First-principles data

* HgZnS2 in P63mc, +0.8% uniaxial strain along [11-20]: MACE-MPA-0+D3(BJ) (machine-learned potential) E_strained − E_unstrained 0.244 meV atom⁻¹, longitudinal stress in uniaxial tension (+) or compression (−) 0.430 GPa
* Mg3ZnO4 in R-3m, -0.75% biaxial strain in the (10-10) plane: rigid-ion Morse (force field) E_strained − E_unstrained 1.181 meV atom⁻¹, average in-plane stress (σ_xx + σ_yy)/2 (tensile > 0) -2.726 GPa
* Ag2ZnSnS4 in I-42m, +1.5% biaxial strain in the (110) plane, other dimensions held: GGA-PBEsol E_strained − E_unstrained 4.350 meV atom⁻¹, average in-plane stress (σ_xx + σ_yy)/2 (tensile > 0) 2.142 GPa
* BaCu2S2 in I4/mmm, -2% uniaxial strain along [100]: RPBE E_strained − E_unstrained 2.740 meV atom⁻¹, longitudinal stress in uniaxial tension (+) or compression (−) -2.080 GPa
* CSiO4 in I41md, -1.2% uniaxial strain along [110]: PET-OMat-S (machine-learned potential) E_strained − E_unstrained 0.481 meV atom⁻¹, longitudinal stress in uniaxial tension (+) or compression (−) -1.295 GPa
* wurtzite InN in P63mc, +0.5% biaxial strain in the (0001) plane: MACE-MPA-0 (machine-learned potential) E_strained − E_unstrained 0.560 meV atom⁻¹, average in-plane stress (σ_xx + σ_yy)/2 (tensile > 0) 1.102 GPa
* cubic BaZrO3, +1.2% biaxial strain in the (110) plane: rigid-ion Morse (force field) E_strained − E_unstrained 4.393 meV atom⁻¹, average in-plane stress (σ_xx + σ_yy)/2 (tensile > 0) 3.889 GPa
* BaFe2PAs in I4mm, +1.5% biaxial strain in the (110) plane: PET-MAD-S 1.6 (machine-learned potential) E_strained − E_unstrained 4.278 meV atom⁻¹, average in-plane stress (σ_xx + σ_yy)/2 (tensile > 0) 2.452 GPa
* Ta5V3N8 in Fmm2, +2.25% shear strain between [001] and [100]: MACE-MPA-0 (machine-learned potential) E_strained − E_unstrained 1.303 meV atom⁻¹, σ_shear 1.829 GPa
* LaFe4P12 in Im-3, +0.5% biaxial strain in the (001) plane: MACE-MPA-0 (machine-learned potential) E_strained − E_unstrained 0.866 meV atom⁻¹, average in-plane stress (σ_xx + σ_yy)/2 (tensile > 0) 1.942 GPa
* HfZrO4 in Pc, +2.25% biaxial strain in the (010) plane, other dimensions held: MACE-MPA-0 (machine-learned potential) E_strained − E_unstrained 18.20 meV atom⁻¹, average in-plane stress (σ_xx + σ_yy)/2 (tensile > 0) 10.83 GPa
* ZrSi2O6 in C222, +4.5% biaxial strain in the (010) plane, other dimensions held: rigid-ion Morse (force field) E_strained − E_unstrained 49.03 meV atom⁻¹, average in-plane stress (σ_xx + σ_yy)/2 (tensile > 0) 9.177 GPa
* SnSi3CGe3 in Cm, -2.25% biaxial strain in the (001) plane: GGA-PBE E_strained − E_unstrained 9.671 meV atom⁻¹, average in-plane stress (σ_xx + σ_yy)/2 (tensile > 0) -3.571 GPa
* Mg4GeSiO8 in P3m1, +2.25% biaxial strain in the (10-10) plane, other dimensions held: SevenNet-l3i5 (machine-learned potential) E_strained − E_unstrained 9.859 meV atom⁻¹, average in-plane stress (σ_xx + σ_yy)/2 (tensile > 0) 5.984 GPa
* ScB7N8 in Cm, +1% uniaxial strain along [010]: SevenNet-0+D3(BJ) (machine-learned potential) E_strained − E_unstrained 1.611 meV atom⁻¹, longitudinal stress in uniaxial tension (+) or compression (−) 5.533 GPa
* CuAlTe2 in P3m1, +1% biaxial strain in the (0001) plane, other dimensions held: PET-MAD-S 1.6+D3(BJ) (machine-learned potential) E_strained − E_unstrained 2.203 meV atom⁻¹, average in-plane stress (σ_xx + σ_yy)/2 (tensile > 0) 1.257 GPa
* cubic perovskite BaTiO3, -0.5% uniaxial strain along [110]: r2SCAN meta-GGA E_strained − E_unstrained 0.299 meV atom⁻¹, longitudinal stress in uniaxial tension (+) or compression (−) -1.518 GPa
* GeSe, sheet, -3% biaxial strain in its plane: PET-OMat-S (machine-learned potential) (remark: doubtful: it relaxed to a cell whose proportions differ from the given one's by over 8%) E_strained − E_unstrained 13.55 meV atom⁻¹, average in-plane stress σ_2D (+ tensile, − compressive) -1.864 N/m
* cubic SrTiO3, -3% uniaxial strain along [111]: SevenNet-l3i5 (machine-learned potential) E_strained − E_unstrained 8.892 meV atom⁻¹, longitudinal stress in uniaxial tension (+) or compression (−) -7.803 GPa
* Hf2TiVN4 in P2/m, -1.6% biaxial strain in the (001) plane: MACE-MPA-0 (machine-learned potential) E_strained − E_unstrained 6.673 meV atom⁻¹, average in-plane stress (σ_xx + σ_yy)/2 (tensile > 0) -6.489 GPa
* W3MoS2Se6 in Pm, +1.5% uniaxial strain along [010]: GFN1-xTB (tight binding) E_strained − E_unstrained 2.108 meV atom⁻¹, longitudinal stress in uniaxial tension (+) or compression (−) 2.383 GPa
* W4Se5Te3 in Cm, +1.6% biaxial strain in the (100) plane, other dimensions held: PBE+D3(BJ) E_strained − E_unstrained 6.915 meV atom⁻¹, average in-plane stress (σ_xx + σ_yy)/2 (tensile > 0) 3.116 GPa
* ZrO2 in P42/nmc, +1% uniaxial strain along [100]: PET-OMAD-S (machine-learned potential) E_strained − E_unstrained 0.800 meV atom⁻¹, longitudinal stress in uniaxial tension (+) or compression (−) 2.354 GPa
* NbP in I41md, +1.6% uniaxial strain along [110]: PET-OMAD-S (machine-learned potential) E_strained − E_unstrained 3.874 meV atom⁻¹, longitudinal stress in uniaxial tension (+) or compression (−) 5.045 GPa
* Mo2Re2S5Se3 in Cm, +3.6% biaxial strain in the (100) plane, other dimensions held: PBE+D3(BJ) E_strained − E_unstrained 24.37 meV atom⁻¹, average in-plane stress (σ_xx + σ_yy)/2 (tensile > 0) 5.190 GPa
* InGa3Al2N6 in Cm, +1% biaxial strain in the (001) plane: PET-OMat-S+D3(BJ) (machine-learned potential) E_strained − E_unstrained 2.369 meV atom⁻¹, average in-plane stress (σ_xx + σ_yy)/2 (tensile > 0) 3.162 GPa
* Li2SbOF5 in P31, +1.6% biaxial strain in the (0001) plane: MACE-MPA-0 (machine-learned potential) E_strained − E_unstrained 1.390 meV atom⁻¹, average in-plane stress (σ_xx + σ_yy)/2 (tensile > 0) 1.122 GPa
* InAl2P3 in Pmm2, +1% uniaxial strain along [010]: GGA-PBE E_strained − E_unstrained 0.758 meV atom⁻¹, longitudinal stress in uniaxial tension (+) or compression (−) 1.085 GPa
* Hf3ZrN2 in Amm2, -2% biaxial strain in the (001) plane: PET-OMAD-S (machine-learned potential) E_strained − E_unstrained 15.86 meV atom⁻¹, average in-plane stress (σ_xx + σ_yy)/2 (tensile > 0) -8.447 GPa
* MoN in P63/mmc, +2.4% uniaxial strain along [0001], other dimensions held: SevenNet-0 (machine-learned potential) E_strained − E_unstrained 14.05 meV atom⁻¹, longitudinal stress in uniaxial tension (+) or compression (−) 18.10 GPa
* ZrTa3AlC5 in R3m, -2.25% uniaxial strain along [0001], other dimensions held: MACE-MPA-0 (machine-learned potential) E_strained − E_unstrained 10.02 meV atom⁻¹, longitudinal stress in uniaxial tension (+) or compression (−) -12.72 GPa
* InGaAsSb in Pmm2, +2.4% biaxial strain in the (001) plane: r2SCAN meta-GGA E_strained − E_unstrained 8.002 meV atom⁻¹, average in-plane stress (σ_xx + σ_yy)/2 (tensile > 0) 1.833 GPa